Ti6Sn2S [P-62m, hexagonal] by DFT (r2SCAN) -> lightness in the CIE L*a*b* color space 76, redness (a*) 6, CIELAB b* (+ yellow, − blue) 0.00, CIELAB chroma C* 6
HoIr [Pm-3m, cubic] by DFT (r2SCAN) -> lightness in the CIE L*a*b* color space 80, redness (a*) -1, CIELAB b* (+ yellow, − blue) 30, CIELAB chroma C* 31
ErNiGe2 [Immm, orthorhombic] by DFT (r2SCAN) -> lightness in the CIE L*a*b* color space 76, redness (a*) -2, CIELAB b* (+ yellow, − blue) 3, CIELAB chroma C* 4
Sr5Ga6 [Cmmm, orthorhombic] by DFT (r2SCAN) -> lightness in the CIE L*a*b* color space 72, redness (a*) 3, CIELAB b* (+ yellow, − blue) 0.00, CIELAB chroma C* 3
Li4Ir2GaSi [P-4m2, tetragonal] by DFT (r2SCAN) -> lightness in the CIE L*a*b* color space 83, redness (a*) 1, CIELAB b* (+ yellow, − blue) 4, CIELAB chroma C* 4
BaAgZnGa2 [I-4m2, tetragonal] by DFT (r2SCAN) -> lightness in the CIE L*a*b* color space 80, redness (a*) -2, CIELAB b* (+ yellow, − blue) 0.00, CIELAB chroma C* 2
ScZrAu [Pnma, orthorhombic] by DFT (r2SCAN) -> lightness in the CIE L*a*b* color space 75, redness (a*) 1, CIELAB b* (+ yellow, − blue) 0.00, CIELAB chroma C* 1
Sr2MgNi2 [Immm, orthorhombic] by DFT (r2SCAN) -> lightness in the CIE L*a*b* color space 80, redness (a*) -1, CIELAB b* (+ yellow, − blue) 1, CIELAB chroma C* 1
HfTi2C3 [Immm, orthorhombic] by DFT (r2SCAN) -> lightness in the CIE L*a*b* color space 73, redness (a*) 1, CIELAB b* (+ yellow, − blue) 1, CIELAB chroma C* 1
SrAuAl [P63/mmc, hexagonal] by DFT (r2SCAN) -> lightness in the CIE L*a*b* color space 82, redness (a*) 2, CIELAB b* (+ yellow, − blue) 0.00, CIELAB chroma C* 2
Sr2Ir3PdGe4 [P-4m2, tetragonal] by DFT (r2SCAN) -> lightness in the CIE L*a*b* color space 79, redness (a*) 4, CIELAB b* (+ yellow, − blue) 8, CIELAB chroma C* 8
TiCuAl2 [P4/mmm, tetragonal] by DFT (r2SCAN) -> lightness in the CIE L*a*b* color space 74, redness (a*) -4, CIELAB b* (+ yellow, − blue) 3, CIELAB chroma C* 5